Computed values

Compound, System, Method, Remark, Log10 of the uptake rate on W(110) over that on Si3N4 (250 °C), Log10 of the uptake rate on W(110) over that on Si3N4 (400 °C), Log10 of the uptake rate on W(110) over that on Si3N4 (550 °C)
"bare W(110) vs. amorphous Si3N4 (4.3 nm⁻² NH2, 4.3 nm⁻² NH)", "initial uptake of MoCl5 after the inhibitor bis(dimethylamino)dimethylsilane (100 Pa; a layer with a one-molecule gap in each cell wherever it stays), under 10 Pa of precursor", transition-state theory on optB88-vdW//r2SCAN+rVV10 (no better than guessing on published processes), "r2SCAN+rVV10 missed its lab check on sticking probabilities; first steps on ideal surfaces, not a film's selectivity; one patch of a glass that a learned potential made; the slab has a lower form; this approach missed its lab check on selectivity; uptake on Si3N4 may be too high; uptake on W(110) may be too high", 0.0, 0.0, 0.4